First-principles data

With PBEsol, we obtain for tetragonal copper cadmium germanium selenide (under biaxial strain of -1.2% in the (001) plane) a total energy per atom referenced to zero strain of 1.475 meV atom⁻¹. Calculations on beta-trisilicon tetranitride (under biaxial strain of +1% in the (10-10) plane) with PBEsol yield a directional harmonic mean hole mass ⟨1/mh*⟩⁻¹ of 0.997 m_e, a total energy per atom referenced to zero strain of 2.931 meV atom⁻¹ and an avg. in-plane stress (+ = tension) of 4.591 GPa.